First-principles data

At the harmonic transition-state theory on RPBE//rev-vdW-DF2 level, the reaction NiCp(NO)* → Ni(NO)* + (Cp)* on Ni/Si-terminated NiSi(111) precovered with 4.3 I per nm² (1.16 nm² cell) (remark: the saddle has no imaginary mode on a rigid slab; the layer rearranges into a higher form than its reference, and a lower one may exist; DFT didn't follow the whole path; the saddle is mainly another motion than the bond's breaking; may be too fast, as any rise to the separated fragments isn't counted; further bonds break past the saddle) shows a log10 of the reactive sticking coefficient at 300 °C, neglecting site blocking by the layer of -23.0.

At the binary-encounter-Bethe (BEB) theory on G0W0 levels//ωB97X-D3(BJ) level, gaseous MgH(OH) (name: hydrido(hydroxo)magnesium) (remark: this method missed its lab check) shows a peak electron-impact TICS of 5.50 Å².

According to B3LYP-D4/C-PCM, the third intermediate in the aqueous cleavage of the Si-O bond of Si(OH)3-OH by water (helped by HF) (3 further explicit waters, etchant at 1 mol/L, associative path; at this point: adduct) has a length of the Si–O bond to the leaving group of 2.017 angstrom.

At the DD-r2SCAN level, interstitial W in alpha-Al2O3 (R-3c) (net spin 1 μB at charge +1 and 0 μB at charge 0) shows a transition level ε(+/0) measured from the VBM of 7.47 eV and a transition level ε(+/0) measured down from the CBM of 2.68 eV.